{"formula": "AlTaW₄", "sg": "No. 65", "xc": "hybrid DFT (HSE06)", "near-Fermi-level density of states (DOS, window half-width ≈ 0.2 eV) [states/eV per atom]": 0.462, "Voigt–Reuss–Hill shear modulus [GPa]": 112.0, "E_Hill [GPa]": 292.7, "VRH Poisson's ratio": 0.307, "longitudinal sound speed in the polycrystalline material [km s⁻¹]": 4.978, "transverse elastic wave velocity in the polycrystal [km s⁻¹]": 2.627}
{"formula": "ordered Ge₀.₂₅Si₀.₇₅", "sg": "No. 148", "case": "under uniaxial strain of +0.5% in the [0001] direction", "xc": "DFT (r2SCAN)", "near-Fermi-level density of states (DOS, window half-width ≈ 0.2 eV) [states/eV per atom]": 0.065, "strain energy [meV/atom]": 0.208, "uniaxial stress (tension positive) [GPa]": 0.784}
{"formula": "IrCoCu2Al4", "sg": "Cmm2", "xc": "WC", "near-Fermi-level density of states (DOS, window half-width ≈ 0.2 eV) [states/eV per atom]": 0.095}
{"formula": "Sn₃CuO₄", "sg": "No. 38", "xc": "rVV10", "near-Fermi-level density of states (DOS, window half-width ≈ 0.2 eV) [states/eV per atom]": 0.204, "Voigt–Reuss–Hill shear modulus [GPa]": 21.23, "E_Hill [GPa]": 53.09, "VRH Poisson's ratio": 0.251}